Simulation summary

When Cd$_{5}$HgS$_{4}$Te$_{2}$ [P3m1] is calculated with GGA-PBEsol, the theoretical band gap E$_{g}$ is 0.00 eV. When In$_{2}$Au$_{2}$Co [P3m1] is calculated with WC, the theoretical band gap E$_{g}$ is 0.00 eV. When C$_{7}$H$_{9}$NO$_{2}$S [P1] (at 2 GPa) is calculated with TASK, the theoretical band gap E$_{g}$ is 4.67 eV. When Ga$_{3}$Zn$_{4}$CuY$_{2}$ [P-4m2] (+2% isotropic strain within the (100) plane) is calculated with HSE, the theoretical band gap E$_{g}$ is 0.00 eV. We ran GGA-PBEsol on PbSnCr$_{6}$ [Pm-3] and found that its theoretical band gap E$_{g}$ is 0.00 eV. When Ru$_{3}$WCu$_{2}$Ti$_{2}$ [P4mm] (fixed Ta$_{2}$Ti$_{2}$WRu$_{3}$ cell) is calculated with HSE, the theoretical band gap E$_{g}$ is 0.00 eV. When CS$_{2}$ [Pna2$_{1}$] (at 1.5 GPa) is calculated with MS-PBEl, the theoretical band gap E$_{g}$ is 2.99 eV. When La$_{6}$PAs$_{5}$ [C2/m] (+1.5% [001]/[010] shear strain) is calculated with BEEF-vdW, the theoretical band gap E$_{g}$ is 0.00 eV. When NiB$_{4}$ [R-3m] (under biaxial strain of +1.6% in the (0001) plane, other dimensions fixed) is calculated with HSE, the theoretical band gap E$_{g}$ is 0.00 eV. When La2Ti2O5Se2 [I4/mmm] is calculated with HSE, the theoretical band gap E$_{g}$ is 1.31 eV. We ran HSE on SnCdAu$_{2}$S$_{4}$ [Pmn2$_{1}$] and found that its theoretical band gap E$_{g}$ is 1.73 eV. When MgGe2 [P42/mnm] is calculated with HSEsol, the theoretical band gap E$_{g}$ is 0.00 eV. We ran HSE on PdNi$_{3}$Ba$_{2}$P$_{8}$ [P-4m2] and found that its theoretical band gap E$_{g}$ is 0.00 eV. When OsNaCsO$_{4}$ [I-4] is calculated with B1WC, the theoretical band gap E$_{g}$ is 2.34 eV. We ran HSE on C2BiO3 [C2/m] and found that its theoretical band gap E$_{g}$ is 3.38 eV. We ran DD-r2SCANH on Cu$_{2}$MgSiSSe$_{3}$ [Cm] (+0.8% isotropic strain within the (001) plane) and found that its theoretical band gap E$_{g}$ is 2.44 eV. When MoW$_{4}$TaAs$_{6}$ [P3m1] is calculated with v2-sregTM, the theoretical band gap E$_{g}$ is 0.00 eV. We ran r²SCAN on Sr3Ge2O7 [I4/mmm] (-1.5% uniaxial strain along [110]) and found that its theoretical band gap E$_{g}$ is 2.30 eV. When Ta$_{2}$O$_{5}$ [C2/m] is calculated with HSE (remark: doubtful: a label or description may not fit the structure that was computed), the theoretical band gap E$_{g}$ is 4.60 eV. In the lab, Ta2O5 (phase not stated) shows a band gap of 4.2 eV (300 K). We ran r²SCAN on MoW$_{3}$Si$_{2}$ [Fmm2] and found that its theoretical band gap E$_{g}$ is 0.00 eV. When HgCd3Zn4Te8 [R3m] (+1.2% shear strain between [0001] and [1-100]) is calculated with HSE, the theoretical band gap E$_{g}$ is 1.36 eV. When InGa$_{2}$B$_{2}$As$_{5}$ [Imm2] is calculated with HSE, the theoretical band gap E$_{g}$ is 0.66 eV. When ZnCa [Cmcm] (+3.6% [100]/[010] shear strain) is calculated with BEEF-vdW, the theoretical band gap E$_{g}$ is 0.00 eV. When Ti$_{4}$ZnCd [Pmmn, No. 59] is calculated with HISS, the theoretical band gap E$_{g}$ is 0.00 eV.